DFT results

At the r2SCAN level, Hf<sub>2</sub>Ni (I4/mcm) (r2SCAN-relaxed structure) shows a product of bulk resistivity and electron mean free path for current along a, with constant mean free path of 32.5 ×10⁻¹⁶ Ω m², a product of bulk resistivity and electron mean free path for current along c, with constant mean free path of 23.8 ×10⁻¹⁶ Ω m² and a resistivity times electron mean free path (same λ for all states, from the directional mean of the conductivity) of 28.9 ×10⁻¹⁶ Ω m². According to r2SCAN+rVV10, a surface Si atom (bonded to 4 O, and to F of the adsorbate; 1.5 Å below the adsorbate-free surface's top heavy atom) beside intact adsorbed HfF4 on dried amorphous SiO<sub>2</sub> surface with strained, exposed Si and a free OH density of 1.4 nm⁻² (surface coverage 0.69 nm⁻²) (remark: one small patch, and a learned potential made the glass; the surface is metastable, as it has a lower form; partly dissociated, with a bond stretched by over 18%; at best metastable, as a reacted form is lower) has a shortest Si-O bond distance of 1.67 angstrom, a longest Si–O bond length of 1.86 angstrom and a d(Si–F_ads) of 1.67 angstrom.